Calculated properties

RuLiF₆ in P312, #149, (112̄0)-plane biaxial strain: +3%; DFT (PBEsol); magnetic moment per atom: 0.38 μB/atom
L10 NiMn in P4/mmm, #123; DFT-LDA; magnetic moment per atom: 2.08 μB/atom
Fe₂LaSrO₆ in Fm3̄m, #225; M06-SX; magnetic moment per atom: 0.90 μB/atom
Co₃CaB in Pm3̄m, #221; r²SCAN+SOC (remark: doubtful: the run may have ended in a false, metastable or unconverged electronic or spin state); magnetic moment per atom: 0.71 μB/atom
PdRhCo3 in Cmmm; BEEF-vdW; magnetic moment per atom: 1.25 μB/atom
RhTi₃ in Fm3̄m, #225; HSEsol (remark: not the ground state); magnetic moment per atom: 0.76 μB/atom
CrMoAu10 in C2/m; DFT (r2SCAN); magnetic moment per atom: 0.55 μB/atom
WNbFe in Imma; AM05; magnetic moment per atom: 0.44 μB/atom
CoPdNi2 in P4/mmm; DFT (r2SCAN); magnetic moment per atom: 0.99 μB/atom
ZrMnCu₂Te₄ in Fmm2, #42; DFT (PBEsol); magnetic moment per atom: 0.00 μB/atom
NiPt₂Mg in Cmmm, #65, +6.75% shear, axes [010] and [100]; r²SCAN+rVV10; magnetic moment per atom: 0.27 μB/atom
AlOsO₄ in P2₁/c, #14; DFT (r2SCAN); magnetic moment per atom: 0.18 μB/atom
PuCs₂Br₆ in P3̄m1, #164; HISS; magnetic moment per atom: 0.44 μB/atom
Nd2AuZnSi2 in P-6m2, at 4 GPa; DFT (PBEsol); magnetic moment per atom: 1.19 μB/atom
Al₂Cu₂Ti in I4/mmm, #139; WC; magnetic moment per atom: 0.15 μB/atom
CrAuS₂ in R3̄m, #166; PBEsol+SOC; magnetic moment per atom: 0.00 μB/atom
MoMn₃ in Immm, #71; DFT (PBEsol); magnetic moment per atom: 0.82 μB/atom
RuLaBa₂O₆ in P1̄, #2; TASK (remark: not the ground state); magnetic moment per atom: 0.30 μB/atom
VRb₂F₄ in I4/mmm, #139; DFT (PBEsol); magnetic moment per atom: 0.00 μB/atom
ReCaBr₅Cl in P1, #1; rVV10 (remark: not the ground state); magnetic moment per atom: 0.38 μB/atom
Fe2Si in P-3m1, +1% biaxial strain in the (0001) plane, other dimensions held; DFT (PBEsol); magnetic moment per atom: 0.67 μB/atom
Pt₇Co in I4/mmm, #139; DFT (r2SCAN); magnetic moment per atom: 0.49 μB/atom
Fe₂As₂O₇ in C2/m, #12; HSE12s (remark: doubtful: it relaxed to a cell whose proportions differ from the given one's by over 8%); magnetic moment per atom: 0.73 μB/atom
Co₃N in P6₃22, #182, uniaxial [0001] strain of +1.5%; DFT (PBEsol); magnetic moment per atom: 0.62 μB/atom